First-principles data

Crystal; Symmetry; System; Method; Remark; Result
FeCuSi; P63/mmc; -; rev-vdW-DF2; not the ground state; "DOS within ~0.2 eV of EF 0.655 states/eV per atom; spin polarisation near the Fermi level -34.38 %; largest atomic spin magnetic moment 1.338 μ_B"
Mg3Cu3P4; P-43m; on the lattice of Mg3Cu3As4; DFT-r2SCAN; -; DOS within ~0.2 eV of EF 0.565 states/eV per atom
1T-HfTe2; P-3m1; +0.8% uniaxial strain along [11-20]; HSE06+D3(BJ); -; DOS within ~0.2 eV of EF 0.074 states/eV per atom
PdPbI6; R-3m; -; LAK; doubtful: the average over energy may be far from the value at the Fermi level itself, and can even change the other way; DOS within ~0.2 eV of EF 0.338 states/eV per atom